| crystal | symmetry | case | functional | remark | substitutional energy [eV] |
|---|---|---|---|---|---|
| LaAlWO6 | No. 149 | cerium at the lanthanum position (CeLa), 1 in 6 | TM | - | 0.42 |
| Ca3AsClBr2 | P4/mmm | Sb substituting for As, 1 in 4 | r²SCAN | - | 0.80 |
| Cu2Al3 | P-3m1 | As substituting for Al (6-fold site), 1 in 18 | LDA | doubtful: it includes the strain energy of another functional's geometry | 0.94 |
| W2Ru5Co | No. 38 | tantalum at the tungsten position (TaW) (site 1 of 2), 1 in 8 | PET-OMAD-S (machine-learned potential) | - | -0.48 |
| MgMn2O8 | - | Re substituting for Mn in a sheet, 1 in 6 | r²SCAN | doubtful | -3.02 |
| La6As3TeSe2 | P-1 | Cl substituting for Se, 1 in 6 | HSE | doubtful: it includes the strain energy of another functional's geometry | 0.82 |
| Sr3NBi | P63/mmc | O substituting for N, 1 in 6 | SevenNet-0 (machine-learned potential) | - | -3.73 |
| fischesserite Ag3AuSe2 | - | lead at the gold position (PbAu), 1 in 4 | optB86b-vdW | doubtful: it includes the strain energy of another functional's geometry | 0.69 |
| gamma-Mg2GeO4 | - | silicon at the germanium position (SiGe), 1 in 8 | r²SCAN | - | -3.16 |
| lithium niobate-type ZnGeO3 | - | arsenic at the germanium position (AsGe), 1 in 8 | MACE-MPA-0+D3(BJ) (machine-learned potential) | - | 1.84 |
| Sr2ZnTe2F2 | No. 115 | bromine at the fluorine position (BrF) (site 2 of 2), 1 in 8 | SCAN+rVV10 | doubtful: it includes the strain energy of another functional's geometry | 4.05 |
| Pb2CdS3 | No. 164 | tellurium at the sulfur position (TeS) (next to 3 Cd and 3 Pb), 1 in 27 | r²SCAN+rVV10 | - | 0.90 |